Simulation summary

According to r²SCAN+rVV10, Fe<sub>2</sub>CoPt<sub>5</sub> (#123) has a net spin moment of 1.33 μ_B/atom.

At the DFT (PBE) level, MnBi (manganese bismuthide) (#194) (spins alternating (0001) planes) shows a net spin moment of 0.00 μ_B/atom. Measurements on MnBi (P63/mmc) find a saturation moment per atom of 1.98 μB (0 K).

At the DFT (PBE) level, WC-type vanadium(IV) carbide (+2% biaxial strain in the (0001) plane) shows a net spin moment of 0.31 μ_B/atom.

At the DFT (PBEsol) level, NdAu2Si2 (I4/mmm, tetragonal) (remark: not the ground state) shows a net spin moment of 0.68 μ_B/atom.